Computed values

The reaction N-SiCl3* + NH2 → N-SiCl2(NH2)* + Cl (ligand's substitution by a radical; following N-H* + SiCl4 → N-SiCl3* + HCl; the grafted Si is bonded to one NH of the surface) on β-Si3N4(0001) with 6.0 NH2 and 6.0 NH per nm² (1.50 nm² cell) was studied in HSE06-D3(BJ)//r2SCAN+rVV10 with a CCSD(T) cluster correction (remark: not checked against measurements), where its reaction energy from separated reactants to separated products equals -0.03 eV.
Within rev-vdW-DF2, the reaction Si2H6* → 2 SiH3* on Co/Si-terminated CoSi(100) precovered with 13.7 Si per nm² (1.17 nm² cell) (remark: not checked against measurements) is found to have a Δ_rE for separately adsorbed species of -1.26 eV.
Within rev-vdW-DF2, the surface step Al(CH3)3Cl* + Cu* → Al(CH3)2Cl* + Cu(CH3)* on the Al/Cu-terminated (101) surface of θ-CuAl2 (remark: this method puts whole depositions too far uphill) is found to have a Δ_rE for separately adsorbed species of -0.47 eV.
Within RPBE//r2SCAN+rVV10, the ligand transfer F* + Al(CH3)3 → CH3* + AlF(CH3)2, which hands CH3 to a top Al atom (originally bonded to 3 O and 3 F; already with 1 CH3 in place of as many F) on (0001) surface of fluorinated α-Al2O3, 15.3 F atoms/nm² (surface unit cell of 1.37 nm²) (remark: not checked against measurements; a surface atom is also pulled from its site; other bonds change too; the product has a lower form) is found to have a reaction energy from the separated reactants to the separated products of 1.52 eV and a ΔE_des of the gaseous product of 0.89 eV.
Within RPBE//rev-vdW-DF2, the reaction N2H4* → NH2NH* + H* on Mo(110) precovered with 12.5 CO per nm² (1.12 nm² cell) (remark: not checked against measurements) is found to have a Δ_rE for separately adsorbed species of -0.34 eV.
the reaction CC(O)CHC(C)O* → CCCHC(C)O* + O* on Al/Cu-terminated η2-CuAl(001) (axes b < c < a) was studied in r2SCAN+rVV10//rev-vdW-DF2 (remark: not checked against measurements; the surface itself rearranges), where its Δ_rE for separately adsorbed species equals -0.66 eV.
the reaction Zr(CH3O)(MeCp)* → Zr(MeCp)* + CH3O* on Al-terminated D023-ZrAl3(110) was studied in rev-vdW-DF2 (remark: this method puts whole depositions too far uphill), where its Δ_rE for separately adsorbed species equals -0.09 eV.
HCOOH* → CHOH* + O* on Ru(0001) already carrying 4.9 × 10¹⁴ C2H5/cm² (1.02 nm² surface supercell) was studied in optB88-vdW//rev-vdW-DF2 (remark: not checked against measurements; the layer rearranges into a higher form than its reference, and a lower one may exist; an adsorbed state may be short-lived; the layer has a lower arrangement that the search missed; the search may have missed a lower arrangement of the layer), where its Δ_rE for separately adsorbed species equals -0.43 eV.
Within RPBE//r2SCAN+rVV10, the etch step (*O)3SiCl + HCl(g) + H2O(g) → (*O)2SiCl2 + *OH + H2O(g) (HCl breaking the Si-O back bond, with H2O as the proton's relay) on α-cristobalite SiO2(101) with 4.9 single silanols per nm² (1.63 nm² cell) (remark: not checked against measurements) is found to have a reaction energy from separated reactants to separated products of 1.31 eV, a ΔE_rxn (separated reactants → separated products, best site found) of 0.56 eV and an energy of the adsorbed products relative to the separated reactants of 1.41 eV.
The etch step Cl2(g) → 2 Cl (each on 1 Si) (Cl2 breaking its Cl-Cl bond) on bare 4H-SiC(11-20) (1.07 nm² cell) was studied in r2SCAN+rVV10 (remark: not checked against measurements; the path was followed in a higher electronic state), where its reaction energy referenced to the separated reactants equals -4.42 eV.
The reaction SnH3* + H* → SnH2* + H2(g) (elimination from an adsorbed fragment; the group's H leaves with the other site's H) at neighbouring atoms of two dimers in one row (Ge-SnH3 and Ge-H) on otherwise hydrogen-covered germanium (001)-(2×1) surface (surface cell area 2.56 nm²) was studied in HSE06-D3(BJ)//r2SCAN+rVV10 (remark: not checked against measurements), where its reaction energy including product desorption equals 0.54 eV, its reaction energy, final state = products on the surface before desorption equals 0.45 eV and its energy of desorption of the gaseous product equals 0.09 eV.
Within PBE0-D3(BJ) on r2SCAN+rVV10 geometries, the reaction Ge-Se + CH3OH → Ge-OCH3 + H-Se of one molecule with one Ge-Se bond in GeSe in non-crystalline form (at one 2.41 Å bond picked for a low transition state and for a low product, with the attacked Ge bonded to 1 Se and 3 Ge, and the leaving Se to 2 Ge at an angle of 113° to the bond) (remark: the same calculation in r2SCAN+rVV10 missed its lab check on reaction energies; a learned potential made the glass; the attacked bond doesn't fully break) is found to have a ΔE_rxn (vs. free molecule + empty glass, negative = favourable) of 0.55 eV.
CH2N(CH)CH2* → CH2NCH2* + CH* on Pt(111) was studied in optB88-vdW//rev-vdW-DF2 (remark: not checked against measurements), where its Δ_rE for separately adsorbed species equals -0.75 eV.
Within PBE0-D3(BJ) on r2SCAN+rVV10 geometries, the reaction Si-O + HCl → Si-Cl + H-O of one molecule with one Si-O bond in MgSiO3 in non-crystalline form (attack at Si with 4 O nearest neighbors, breaking a typical 1.73 Å bond to O, which has 2 Si and 1 Mg neighbors and bond angles of 120° and 132° with that bond) (remark: the same calculation in r2SCAN+rVV10 missed its lab check on reaction energies; a learned potential made the glass; other bonds change too; the search is unsure in glasses with a metal; the molecule falls apart with no barrier) is found to have a ΔE_rxn (vs. free molecule + empty glass, negative = favourable) of 0.68 eV.
The reaction C2H5* → H* + C2H4(g) (β-hydride elimination; the group's β H atom goes to a surface As atom that is bonded to its site) at two atoms of one trimer (As-C2H5 and bare As) on otherwise clean InAs(111)B-2×2 (1.92 nm² cell) was studied in RPBE//r2SCAN+rVV10 (remark: not checked against measurements; other bonds change too; the surface rearranged as it relaxed), where its reaction energy including product desorption equals 0.78 eV, its reaction energy, final state = products on the surface before desorption equals 0.94 eV and its energy of desorption of the gaseous product equals -0.16 eV.
NHN(ads) → NH(ads) + N(ads) on the Ir(100) surface was studied in optB88-vdW//rev-vdW-DF2 (remark: not checked against measurements), where its Δ_rE for separately adsorbed species equals -0.34 eV.